[r²SCAN] Sm3Y2Pt2Pb (Cmcm): formation energy from the elements = -0.87 eV per atom